[HSE06] CoPdZrSi2 [F222]: bulk modulus B = 190 GPa
[PET-OMat-S (machine-learned potential)] Co₂Ga₄IrNi [R3̄m]: bulk modulus B = 162 GPa
[PET-OMat-S (machine-learned potential)] PSe₂Y₃ [P3̄m1]: bulk modulus B = 75 GPa
[PET-OMat-S (machine-learned potential)] B₃HfN₂Zr₅ [Cm]: bulk modulus B = 159 GPa
[PBEsol] FrAsSe3 [P21]: bulk modulus B = 14 GPa
[PBEsol] PdPtGe [P4/nmm]: bulk modulus B = 186 GPa
[PBEsol] Bi₂O₆Pb [P3̄1m]: bulk modulus B = 84 GPa
[HSEsol] La₂PoTe [P4/mmm]: bulk modulus B = 61 GPa
[PET-OMat-S (machine-learned potential)] HfNiSi₂Ta [C2/m]: bulk modulus B = 185 GPa
[EAM (force field)] Fe₂Pd₅ [C2/c]: bulk modulus B = 186 GPa
[SevenNet-l3i5 (machine-learned potential)] MnRh₂Sc [Fm3̄m]: bulk modulus B = 147 GPa
[PET-OMat-S (machine-learned potential)] Mg5In4Al [P4/mmm]: bulk modulus B = 40 GPa
[PBEsol+SOC] Al₃Hf₂Pt₃Zr [Amm2]: bulk modulus B = 173 GPa
[PBEsol] AlCa₂Cu₃Ge₄ [P4̄m2]: bulk modulus B = 85 GPa
[PET-OMAD-S (machine-learned potential)] AsSc₄Se₃Te [Cm]: bulk modulus B = 60 GPa
[PET-OMat-S (machine-learned potential)] Mn7As2P2 [Amm2]: bulk modulus B = 127 GPa
[PET-MAD-S 1.6 (machine-learned potential)] Nb₅RhTa₄ [P4/mmm]: bulk modulus B = 139 GPa
[PET-OMat-S (machine-learned potential)] Co₄Cu₂NbTi₃ [Amm2]: bulk modulus B = 159 GPa
[PET-MAD-S 1.6+D3(BJ) (machine-learned potential)] Cs₂F₄InK [Cm]: bulk modulus B = 21 GPa
[PET-MAD-S 1.6 (machine-learned potential)] AgBa₂ [Pnma]: bulk modulus B = 13 GPa
[EAM (force field)] Ni5Au4 [I4/mmm]: bulk modulus B = 137 GPa
[PET-MAD-S 1.6 (machine-learned potential)] AtBa₂N₂ [C2/c]: bulk modulus B = 32 GPa
[SevenNet-l3i5 (machine-learned potential)] CuF₆KNaRb [F4̄3m]: bulk modulus B = 44 GPa
[SevenNet-l3i5 (machine-learned potential)] OScTi [P4/nmm] (remark: doubtful: it relaxed to a cell whose proportions differ from the given one's by over 8%): bulk modulus B = 144 GPa
[PBEsol] Sn5Se5S [C2/m]: bulk modulus B = 49 GPa
[PBEsol] NbSi₆TaW [Fmm2]: bulk modulus B = 202 GPa
[SevenNet-0 (machine-learned potential)] BeCd₄S₅ [I4̄]: bulk modulus B = 57 GPa
[PET-OMat-S (machine-learned potential)] CoGeTi₂ [Pmc2₁]: bulk modulus B = 142 GPa
[EAM (force field)] fcc gold: bulk modulus B = 146 GPa [measured: bulk modulus 167 GPa (fcc, commercial purity)]
[PBEsol] ordered CaMg₀.₅Hg₁.₅O₃ [C2/m]: bulk modulus B = 82 GPa
[PET-MAD-S 1.6 (machine-learned potential)] CaAu4P2 [P42/mnm]: bulk modulus B = 92 GPa
[PBEsol] BaGa₄O₇ [P6₃/m]: bulk modulus B = 142 GPa